MGGAC gives the (10-10) surface of Pt3B2 (R-3c) (6.8 Å thin film) a density of states within about 0.2 eV of the Fermi energy of 0.382 states/eV per atom.
DFT (PBEsol) predicts that a neutral Cs-on-Ag antisite in Cs2LuAgCl6 (Fm-3m) (40-atom cell, from the pure elements) has a formation energy of -1.80 eV.
DFT-LDA gives Y6CuBi2 (P31m) (remark: doubtful: a missing or small moment may come from starting with too little spin, or none) a density of states within about 0.4 eV of the Fermi energy of 1.374 states/eV per atom and a highest spin magnetic moment among all atomic sites of 0.000 μ_B.
HSE06 hybrid DFT predicts that Cd substituting for Zn (site 3 of 3) in Ti2Zn5Sn (Pbam) (1 in 20) has a density of states within about 0.4 eV of the Fermi energy of 0.340 states/eV per atom.
DFT (PBEsol) gives Pt substituting for Cu in V4AuCuC2 (P-6m2) (1 in 4) a density of states within about 0.4 eV of the Fermi energy of 0.626 states/eV per atom.
DFT (PBEsol) gives a neutral Sn interstitial in AgMnSnSe4 (Imma) (28-atom cell) a density of states within about 0.4 eV of the Fermi energy of 0.343 states/eV per atom, a spin polarization around the Fermi energy of 6.62 %, a total spin moment per cell of 13.4 μ_B and a highest spin magnetic moment among all atomic sites of 3.585 μ_B.
HSE06@PBE predicts that the (100) surface of ferruccite (sodium tetrafluoroborate) (Cmcm) (10.2 Å thin film) has a valence band maximum below the vacuum level of 11.27 eV.
r2SCAN meta-GGA gives the (111) surface of L12 ytterbium trialuminide (9.7 Å thin film) (remark: doubtful) a density of states within about 0.2 eV of the Fermi energy of 0.922 states/eV per atom.